First-principles data

Boltzmann transport at a constant relaxation time (r2SCAN's bands fitted to HSE06's, with spin-orbit coupling) gives H$_{4}$Na$_{2}$Pt in #139 (temperature: 600, bands: hse06, doping: 20) a thermopower at 600 K for hole doping of 10²⁰ cm⁻³ within the constant scattering time approximation of 380 uV/K, an inertial (conductivity) effective mass at 600 K with 10²⁰ holes/cm³ of 4.23 m₀, a Fermi surface complexity factor at 600 K for a hole concentration of 10²⁰ cm⁻³ of 1.1, a peak thermoelectric power factor (PF) for holes at 600 K with a constant relaxation time of 10 fs of 20.5 μW/(cm K²), a maximum p-type power factor along the best axis at 600 K (τ = 10 fs) of 39.7 μW/(cm K²) and a best-to-worst-axis S²σ ratio at 600 K, at the hole concentration that maximizes the best-axis S²σ of 3.6.

Boltzmann transport at a constant relaxation time (r2SCAN's bands fitted to HSE06's, with spin-orbit coupling) gives CuTe$_{2}$Y in #156 (temperature: 600, bands: hse06, doping: 20) a thermopower at 600 K for hole doping of 10²⁰ cm⁻³ within the constant scattering time approximation of 128 uV/K, an inertial (conductivity) effective mass at 600 K with 10²⁰ holes/cm³ of 0.39 m₀, a Fermi surface complexity factor at 600 K for a hole concentration of 10²⁰ cm⁻³ of 1.6, a peak thermoelectric power factor (PF) for holes at 600 K with a constant relaxation time of 10 fs of 12.1 μW/(cm K²), a maximum p-type power factor along the best axis at 600 K (τ = 10 fs) of 12.7 μW/(cm K²) and a best-to-worst-axis S²σ ratio at 600 K, at the hole concentration that maximizes the best-axis S²σ of 1.1.

Boltzmann transport at a constant relaxation time (r2SCAN's bands fitted to HSE06's, with spin-orbit coupling) gives CuSbSr in #194 (temperature: 600, bands: hse06, doping: 20) a thermopower at 600 K for hole doping of 10²⁰ cm⁻³ within the constant scattering time approximation of 77 uV/K, an inertial (conductivity) effective mass at 600 K with 10²⁰ holes/cm³ of 0.25 m₀, a Fermi surface complexity factor at 600 K for a hole concentration of 10²⁰ cm⁻³ of 1.2, a peak thermoelectric power factor (PF) for holes at 600 K with a constant relaxation time of 10 fs of 5.1 μW/(cm K²), a maximum p-type power factor along the best axis at 600 K (τ = 10 fs) of 6.9 μW/(cm K²) and a best-to-worst-axis S²σ ratio at 600 K, at the hole concentration that maximizes the best-axis S²σ of 4.2.